Calculated properties

3.12 cat.% Mg-doped tetragonal ZrO$_2$ (P42/nmc) with 1.56% compensating plus 1.56% uncompensated vacancies on the O sites, 0 GPa, Zr$_{31}$MgO$_{62}$ quasirandom supercell, single configuration by r2SCAN (remark: not checked against measurements) → mean optical dielectric constant 5.22
ZrC (Fm-3m), Os on C's site by r2SCAN → Os Bader charge -1.56 e, Os magnetic moment 0 μB, relaxation volume 16.5 Å3, minimum Os-Zr distance 2.44 angstrom, minimum Os-C distance 2.97 angstrom
gaseous RuCpH(CO)2, name: dicarbonyl(cyclopentadienyl)hydridoruthenium by binary-encounter-Bethe (BEB) theory on G0W0 levels//ωB97X-D3(BJ) (remark: not checked against measurements) → total electron-impact ionization cross section Q$_{ion}$(70 eV) 23.9 Å², total electron-impact ionization cross section Q$_{ion}$(100 eV) 23.6 Å², total electron-impact ionization cross section Q$_{ion}$(200 eV) 19.2 Å², total electron-impact ionization cross section Q$_{ion}$(500 eV) 11.5 Å², total electron-impact ionization cross section Q$_{ion}$(1000 eV) 7.06 Å²
tin segregated at the Ru(0001)∥Ta-terminated WC-type TaN(0001) coincidence interface, 1 solute per 1.01 nm², 16:13 surface unit cell match, twist angle 13.9°, TaN strain 2.2% and 2.2% by r2SCAN (remark: not checked against measurements; an idealized interface, with no sites tried inside the TaN; the host has moments that may be an artifact; the conductor would break within itself first) → free-surface segregation energy of a solute from a substitutional site in bulk Ru to the Ru fracture surface (negative if bound) -2.54 eV
the reaction Ir(hfac)(CO)2(g) + 3/2 HCHO(g) → Ir(s) + 2 CF3CHO(g) + 1/2 C2H4(g) + 7/2 CO(g), hfac: hexafluoroacetylacetonate by r2SCAN+rVV10//rev-vdW-DF2 (remark: this method missed its lab check, putting depositions too far uphill) → reaction energy (electronic) 2.96 eV, ΔG$_{rxn}$ (200 °C, each gas at 1 bar) -0.09 eV, ΔG$_{rxn}$ (300 °C, each gas at 1 bar) -0.67 eV, ΔG$_{rxn}$ (400 °C, each gas at 1 bar) -1.25 eV
out-diffusion of N toward the Mo/Si-terminated t-MoSi$_2$(110) surface, least tightly bound of 5 adsorbed N per cell (9.3 per nm²), returning to its most stable surface site from its most stable site up to 2.15 Å below, with the others kept on the surface by rev-vdW-DF2 (remark: not checked against measurements; the layer reconstructs the surface, and other reconstructions may be lower; a whole plane shifted sideways, so it may depend on the slab's size) → energy barrier for the entire pathway, neglecting zero-point vibrational energy 1.78 eV, shift in activation energy due to zero-point vibrations -0.03 eV, pre-exponential factor k$_0$ of the rate coefficient at 300 °C 8.9e+12 s⁻¹
adsorbate-free monoclinic HfO$_2$($\bar{1}$11), one impact of a neutral 50 eV Ar atom, incident 30° off normal, on a line 0.55 Å from Hf 1.2 Å below the top and 1.68 Å from O 0.6 Å below the top, slab at 0 K by r2SCAN molecular dynamics (remark: not checked against measurements; one trajectory, not a mean) → number of the slab's bonds left broken between the atoms that remain, after relaxing 3, bond formation count in the slab between the remaining atoms, after relaxing 3
amorphous Si$_{28}$B$_6$P$_4$O$_{75}$ (BPSG, 3 B : 2 P : 14 Si), reaction Si-O + HCl → Si-Cl + H-O of one molecule with one Si-O bond, lowest identified by screening such bonds by PBE0-D3(BJ) on r2SCAN+rVV10 geometries (remark: the same calculation in r2SCAN+rVV10 missed its lab check on reaction energies; the glass is a bond-switching model) → ΔE$_r$ with respect to the isolated gas molecule and the empty glass host (exothermic if < 0) -0.27 eV
amorphous phase of In-Ga-Zn-O with 2:1:1 cation stoichiometry, O atom (bonded to 1 In, 1 Ga and 2 Zn; 2.85 Å from the defect) at an O vacancy holding one H (charge +1; as H on metal; the missing O was bonded to 3 In and 1 Zn; nearest metals In at 2.0 Å, Zn at 2.0 Å, In at 2.3 Å, In at 2.4 Å and Ga at 3.2 Å) by r2SCAN (remark: not checked against measurements; a learned potential made the glass; without the cell's charged background, about 0.2 eV higher per unit of positive charge; with the core hole its sign may differ) → initial-state contribution to the O 1s binding energy shift from the average over O atoms in the defect-free film 0.31 eV, initial-state O 1s core-level binding energy shift relative to the same atom in the defect-free structure 0.27 eV
rhombohedral LaAlO3 (R-3c), Ni on Al's site, in its lowest form at each charge by HSE06 (remark: rough, as the host's stress is far from linear; the supercell may bias an open shell's anisotropy; not checked against measurements) → gradient of formation energy against tensile biaxial strain, (001) plane, charge -1, p-type limit (E$_F$ at VBM) -161 meV/%, strain derivative of the defect formation energy under uniaxial tension along [100], charge state -1, Fermi level at the VBM -35 meV/%
cleavage of CH$_3$CH$_2$I* into C$_2$H$_5$* and I* on the (0001) face of ruthenium predosed with 3.1 Me-amd per square nanometre, 1.59 nm² cell, Me-amd: N,N'-dimethylacetamidinate by RPBE//rev-vdW-DF2 (remark: the clean surface's cell may differ in width) → transition-state destabilisation relative to the clean surface, both energies referenced to the gas (positive = less stable) 2.15 eV
3C-SiC (#216), $\mathrm{Mg_{Si}}$ defect, total magnetic moment 1 μB for q = -1 and 0 μB for q = -2 by r2SCAN + one-dimensional multiphonon theory with HSE06 coupling (remark: from an extrapolated curve; other routes probably dominate; such values missed their lab check badly, and real capture can be far faster) → direct NMP hole capture cross section, 300 K, charge state -2 4.2e-15 cm²
the aqueous cleavage of the Y-O bond of Y(OH)2(H2O)-OSi(OH)3 (a cluster model of a silicate of Y) by HF, 3 further explicit waters, etchant at 1 mol/L, a path on which the metal first binds the new group by B3LYP-D4/C-PCM (remark: this method missed its lab check; the metal has fewer neighbors than in many solids, so may react far more easily than its film; the metal may hold too few waters; ωB97M-V's barriers on metals are below measured ones; forms with a further bridge, which can be much lower, were left out) → free energy difference at 25 °C between the two points that fix the ωB97M-V barrier (upper minus lower) 35.2 kJ/mol
NiSi$_2$ (#225), randomly distributed substitutional Co on Ni sites, Ni-site fraction 9%, overall site fraction 2.9/100, no phonons, direction-averaged by PBEsol + Kubo-Greenwood (remark: over 15% unsure, as the sampled cells differ; the extrapolation to zero broadening is over 20% unsure; may be somewhat high, as the method gives the perfect crystal a resistivity too) → ρ$_0$ 4.8 μΩ·cm, residual resistivity per unit defect concentration 1.7 μΩ cm per % of sites
nonpolar layered hexagonal AlN with its layers held flat and silicon substituting for 8.33% of the cations and carbon for 8.33% of the anions, 0 GPa, Al$_{44}$Si$_4$C$_4$N$_{44}$ quasirandom supercell, single configuration by HSE06 on r2SCAN+rVV10 geometries (remark: not checked against measurements) → E − E$_{wz}$ 270.3 meV per formula unit
pre-reaction complex of the gas-phase protolysis Hf(OH)F$_3$ + H$_2$O → Hf(OH)$_2$F$_2$ + HF, S = 0 by PBE0-D3(BJ)//ωB97X-D3(BJ) (remark: not checked against measurements) → relative enthalpy ΔH at 298 K (isolated reactants taken as zero) -63.2 kJ/mol
gaseous MoH(EtCp)2 by ωB97X-D3(BJ) → μ 0.25 D
N-for-O substitution in amorphous Ga-Zn oxide with 2 Ga to every 1 Zn, mean value over the sites by DD-PBE0 (remark: a learned potential made the glass; not checked against measurements, and a related check on crystals missed; a single hole may be bound too weakly) → effective electron correlation energy (U) 0.19 eV
glassy Ta$_3$N$_5$, one He atom, lowest-energy site in one cell, centered 2.53 Å from the nearest atom of the pristine glass, shortest contact He–N 2.57 Å by r2SCAN+rVV10 (remark: not checked against measurements; a learned potential made the glass) → solution energy (relative to the free gas, negative if bound) 0.26 eV, change in zero-point energy on dissolution 0.06 eV
Y at the Σ5 symmetric tilt grain boundary with [001] tilt axis and (310) GB plane in bcc Mo, site of lowest segregation energy, one solute atom per 0.78 nm² by r2SCAN → shortest Y-Mo distance from the solute 2.74 angstrom, Bader charge of the yttrium solute 1.31 e, Voronoi atomic volume of segregated Y 19.3 Å3
C (#227), $\mathrm{Be_{C}}$–$\mathrm{H_{i}}$ pair, charge 0, Cs symmetry, local vibrational mode: the highest of 3, an asymmetric C-H-Be stretch by RPBE at r2SCAN's lattice (remark: may depend on the cell's size and k-points) → harmonic frequency 2747 cm-1
baddeleyite (ZrO$_2$), $\mathrm{Rh_{Zr}}$ defect, charge +2, spin 3/2, about C1 symmetry, nucleus: Zr with 7 O at 2.03 to 2.29 Å, 3.8 Å from the atom with the most spin by DD-PBE0 on HSE06 geometries (remark: hardly checked against measurements for such a metal; a lower, rearranged state exists; the isotropic part lacks core polarization) → ⁹¹Zr anisotropic hyperfine coupling constant b (A∥ = a + 2b) 0.34 MHz
interstitial N$_2$ in amorphous InGaZnO_x (In:Ga:Zn = 10:1:1), mean over sites beside voids by r2SCAN + transition-state theory (remark: a learned potential made the glass; not checked against measurements; a lower hop is often missed; one hop doesn't show how mobile it is) → log₁₀(k/s⁻¹) of the lowest-barrier N$_2$ migration hop at 100 °C, q = 0 -6.1, log₁₀(k/s⁻¹) of the lowest-barrier N$_2$ migration hop at 250 °C, q = 0 -0.7, log₁₀(k/s⁻¹) of the lowest-barrier N$_2$ migration hop at 400 °C, q = 0 2.2
atomic I adsorbed on Si-terminated IrSi(011) (axes b < a < c) precovered with 4.4 PF3 per nm², 1.57 nm² cell by r2SCAN+rVV10//rev-vdW-DF2 (remark: the same calculation in rev-vdW-DF2 missed its lab check on clean surfaces) → binding energy to the surface (negative if bound) -2.31 eV, change in E$_{ads}$ with respect to the pristine surface (positive = less strongly bound) 0.37 eV